Zn substituted for Ti at the (131) twin boundary in TiSi2 (C54 structure), 1.37 solute atoms nm⁻², cell setting with a shortest and c longest / PBEsol (remark: not checked against measurements) / lowest segregation energy relative to the same kind of site in bulk TiSi2 (negative if bound): -0.67 eV